ωB97X-D3(BJ) gives the product complex of the gas-phase protolysis Rh(CH2CHCH2)(CO)2 + CH3OH → Rh(CH3O)(CO)2 + CH3CHCH2 (singlet) a ΔS(298 K, 1 bar) relative to separated reactants of -150.3 J/(mol K) and a total Hirshfeld charge of the reactant 1 fragment of 0.28 e. ωB97X-D3(BJ) predicts that the reactant complex of the gas-phase reaction HfCp2Cl2 + HOSiH2OSiH2OH → Hf(OSiH2OSiH2OH)Cp2Cl + HCl (singlet; path: proton relay through the neighboring OH; second reactant: a molecular model of a pair of neighbouring silanols; surface modeled: silica) has a ΔS(298 K, 1 bar) relative to separated reactants of -184.9 J/(mol K) and a total Hirshfeld charge of the reactant 1 fragment of 0.13 e. ωB97X-D3(BJ) predicts that the reactant complex of the gas-phase protolysis Ir(EtCp)(cod) + CH3OH → Ir(CH3O)(cod) + EtCpH (singlet; EtCpH: 1-ethylcyclopentadiene, cod: 1,5-cyclooctadiene) has a ΔS(298 K, 1 bar) relative to separated reactants of -151.2 J/(mol K) and a total Hirshfeld charge of the reactant 1 fragment of 0.05 e. ωB97X-D3(BJ) predicts that the reactant-side complex (gas-phase protolysis, MoOCl<sub>4</sub> + H<sub>2</sub>O<sub>2</sub> → MoO(OOH)Cl<sub>3</sub> + HCl) (multiplicity: singlet) has a ΔS(298 K, 1 bar) relative to separated reactants of -149.8 J/(mol K) and a total Hirshfeld charge of the reactant 1 fragment of -0.07 e. ωB97X-D3(BJ) gives the prereaction complex for gas-phase formation of Rh(SiH2Cl)Cl2(PF3) from RhCl(PF3) and SiH2Cl2 by oxidative addition (OA) (triplet multiplicity) a ΔS(298 K, 1 bar) relative to separated reactants of -164.3 J/(mol K), an additional inter-reactant Rh–H bond distance of 1.88 angstrom, a Mayer bond order (MBO) of the additional Rh–H bond linking the reactants of 0.29, a total Hirshfeld charge of the reactant 1 fragment of -0.08 e and a fragment spin population of reactant 1 of 1.74. ωB97X-D3(BJ) predicts that the complex between the products Ir(NH<sub>2</sub>NH)(CO)<sub>3</sub> and CH<sub>3</sub>CHCH<sub>2</sub> of the gas-phase Ir(CH<sub>2</sub>CHCH<sub>2</sub>)(CO)<sub>3</sub> + N<sub>2</sub>H<sub>4</sub> protolysis (multiplicity: singlet) has a ΔS(298 K, 1 bar) relative to separated reactants of -164.2 J/(mol K) and a total Hirshfeld charge of the reactant 1 fragment of 0.15 e. ωB97X-D3(BJ) gives the product complex of the gas-phase reaction Zr(N(CH3)2)4 + cyclo[NHSiH2NHSiH2] → Zr(cyclo[NSiH2NHSiH2])(N(CH3)2)3 + HN(CH3)2 (singlet; second reactant: a molecular model of a silazane ring of two Si; surface modeled: silicon nitride) (remark: a structure keeps a stray imaginary mode) a ΔS(298 K, 1 bar) relative to separated reactants of -206.9 J/(mol K). ωB97X-D3(BJ) gives the gas-phase MoOF<sub>4</sub>·Si(NH<sub>2</sub>)<sub>4</sub> reactant adduct prior to conversion into Mo(OSi(NH<sub>2</sub>)<sub>3</sub>)(NH<sub>2</sub>)F<sub>4</sub> (singlet; second reactant: a molecular model of an amino group; surface modeled: silicon nitride) a ΔS(298 K, 1 bar) relative to separated reactants of -161.1 J/(mol K) and a total Hirshfeld charge of the reactant 1 fragment of -0.24 e. ωB97X-D3(BJ) gives the product complex of the vapor-phase ligand redistribution WCl<sub>5</sub> + AlI<sub>3</sub> → WCl<sub>4</sub>I + AlClI<sub>2</sub> (total electron spin 1/2) a ΔS(298 K, 1 bar) relative to separated reactants of -181.7 J/(mol K), an additional inter-reactant Cl–Al bond distance of 2.23 angstrom, a Mayer bond order (MBO) of the additional Cl–Al bond linking the reactants of 0.76, a total Hirshfeld charge of the reactant 1 fragment of 0.06 e and a fragment spin population of reactant 1 of 0.89. ωB97X-D3(BJ) predicts that the product complex of the gas-phase ligand exchange Cu(acac)2 + BH3 → CuH(acac) + BH2OC(CH3)(CHC(CH3)(O)) (doublet; acac: acetylacetonate) has a ΔS(298 K, 1 bar) relative to separated reactants of -147.7 J/(mol K), an additional inter-reactant Cu–H bond distance of 1.88 angstrom, a Mayer bond order (MBO) of the additional Cu–H bond linking the reactants of 0.20, a total Hirshfeld charge of the reactant 1 fragment of 0.29 e and a fragment spin population of reactant 1 of 0.74. ωB97X-D3(BJ) gives an intermediate of the gas-phase oxidative addition Ni(CO)3 + HI → NiHI(CO)3 (singlet, with both the old and the new bonds) a ΔS(298 K, 1 bar) relative to separated reactants of -129.6 J/(mol K) and a total Hirshfeld charge of the reactant 1 fragment of 0.00 e. ωB97X-D3(BJ) gives the reactant complex of the gas-phase oxidative addition Ir(acac) + NH3 → IrH(acac)(NH2) (singlet; acac: acetylacetonate) a ΔS(298 K, 1 bar) relative to separated reactants of -144.8 J/(mol K) and a total Hirshfeld charge of the reactant 1 fragment of -0.25 e. ωB97X-D3(BJ) predicts that an intermediate of the gas-phase ligand exchange Ni(CH2CHCH2)Cp + AlH3 → NiH(CH2CHCH2) + AlH2Cp (spin multiplicity 1, containing both the breaking and the forming bonds) has a ΔS(298 K, 1 bar) relative to separated reactants of -150.9 J/(mol K), an additional inter-reactant Ni–Al bond distance of 2.53 angstrom, a Mayer bond order (MBO) of the additional Ni–Al bond linking the reactants of 0.28 and a total Hirshfeld charge of the reactant 1 fragment of 0.13 e. ωB97X-D3(BJ) predicts that the pre-reaction adduct for gas-phase formation of MoO<sub>2</sub>(OSiH<sub>2</sub>OSiH<sub>2</sub>OH)Br and HBr from MoO<sub>2</sub>Br<sub>2</sub> and HOSiH<sub>2</sub>OSiH<sub>2</sub>OH (singlet; path: proton relay through the neighboring OH; second reactant: a molecular model of a pair of neighbouring silanols; surface modeled: silica) has a ΔS(298 K, 1 bar) relative to separated reactants of -213.5 J/(mol K), an additional inter-reactant Mo–O bond distance of 2.40 angstrom, a Mayer bond order (MBO) of the additional Mo–O bond linking the reactants of 0.22 and a total Hirshfeld charge of the reactant 1 fragment of -0.14 e. ωB97X-D3(BJ) predicts that an intermediate of the gas-phase ligand exchange TiCl4 + Al(N(CH3)2)3 → Ti(N(CH3)2)Cl3 + Al(N(CH3)2)2Cl (spin multiplicity 1, containing both the breaking and the forming bonds) has a ΔS(298 K, 1 bar) relative to separated reactants of -183.3 J/(mol K) and a total Hirshfeld charge of the reactant 1 fragment of -0.09 e. ωB97X-D3(BJ) gives the product complex of the gas-phase reaction Ru(EtCp)(dmpd) + Si(NH2)4 → Ru(NHSi(NH2)3)(dmpd) + EtCpH (singlet; second reactant: a molecular model of an amino group; surface modeled: silicon nitride; EtCpH: 1-ethylcyclopentadiene, dmpd: 2,4-dimethylpentadienyl) a ΔS(298 K, 1 bar) relative to separated reactants of -194.7 J/(mol K), an additional inter-reactant Ru–N bond distance of 2.15 angstrom, a Mayer bond order (MBO) of the additional Ru–N bond linking the reactants of 0.51 and a total Hirshfeld charge of the reactant 1 fragment of 0.13 e. ωB97X-D3(BJ) predicts that the reactant complex of the gas-phase reaction CoCp(CO) + Si(NH2)(OSiH3)3 → CoH(NHSi(OSiH3)3)Cp(CO) (triplet; second reactant: a molecular model of an amino group on oxide; surface modeled: silicon oxynitride) has a ΔS(298 K, 1 bar) relative to separated reactants of -199.0 J/(mol K), a total Hirshfeld charge of the reactant 1 fragment of -0.14 e and a fragment spin population of reactant 1 of 1.95. ωB97X-D3(BJ) predicts that the reactant-side complex (gas-phase protolysis, Ga(C<sub>2</sub>H<sub>5</sub>)<sub>3</sub> + HCOOH → Ga(C<sub>2</sub>H<sub>5</sub>)<sub>2</sub>(HCOO) + C<sub>2</sub>H<sub>6</sub>) (multiplicity: singlet) has a ΔS(298 K, 1 bar) relative to separated reactants of -163.7 J/(mol K) and a total Hirshfeld charge of the reactant 1 fragment of -0.17 e. ωB97X-D3(BJ) gives the reactant complex of the gas-phase insertion Ru(CH3)Cp(CO)2 + SiH2 → Ru(SiH2CH3)Cp(CO)2 (multiplicity: singlet) a ΔS(298 K, 1 bar) relative to separated reactants of -158.7 J/(mol K) and a total Hirshfeld charge of the reactant 1 fragment of 0.32 e. ωB97X-D3(BJ) gives the prereactive complex in the gas-phase abstraction reaction of Cl atoms with SiH<sub>3</sub>N(CH<sub>3</sub>)<sub>2</sub> forming SiH<sub>2</sub>N(CH<sub>3</sub>)<sub>2</sub> and HCl (total electron spin 1/2) a ΔS(298 K, 1 bar) relative to separated reactants of -121.2 J/(mol K), an additional inter-reactant N–Cl bond distance of 2.40 angstrom, a Mayer bond order (MBO) of the additional N–Cl bond linking the reactants of 0.41, an additional inter-reactant Si–Cl bond distance of 2.95 angstrom, a Mayer bond order (MBO) of the additional Si–Cl bond linking the reactants of 0.14 and a total Hirshfeld charge of the reactant 1 fragment of 0.26 e. ωB97X-D3(BJ) predicts that an intermediate of the gas-phase ligand exchange NiCp2 + AlH3 → NiHCp + AlH2Cp (triplet state, old and new bonds both present) has a ΔS(298 K, 1 bar) relative to separated reactants of -130.6 J/(mol K), an additional inter-reactant Ni–Al bond distance of 2.74 angstrom, a Mayer bond order (MBO) of the additional Ni–Al bond linking the reactants of 0.24, a total Hirshfeld charge of the reactant 1 fragment of 0.17 e and a fragment spin population of reactant 1 of 1.92. ωB97X-D3(BJ) predicts that the reactant-side complex (gas-phase protolysis, Al(CH<sub>3</sub>)<sub>3</sub> + CH<sub>3</sub>OH → Al(CH<sub>3</sub>O)(CH<sub>3</sub>)<sub>2</sub> + CH<sub>4</sub>) (multiplicity: singlet) has a ΔS(298 K, 1 bar) relative to separated reactants of -150.3 J/(mol K) and a total Hirshfeld charge of the reactant 1 fragment of -0.30 e. ωB97X-D3(BJ) gives the reactant complex of the gas-phase abstraction AlF3 + CH3 → AlF2 + CH3F (doublet) a ΔS(298 K, 1 bar) relative to separated reactants of -116.8 J/(mol K), an additional inter-reactant Al–C bond distance of 2.35 angstrom, a Mayer bond order (MBO) of the additional Al–C bond linking the reactants of 0.44, a total Hirshfeld charge of the reactant 1 fragment of -0.24 e and a fragment spin population of reactant 1 of 0.19. ωB97X-D3(BJ) gives an intermediate of the gas-phase ligand exchange HfI4 + Al(CH3)2Cl → HfClI3 + Al(CH3)2I (singlet, with both the old and the new bonds) a ΔS(298 K, 1 bar) relative to separated reactants of -163.4 J/(mol K) and a total Hirshfeld charge of the reactant 1 fragment of 0.03 e.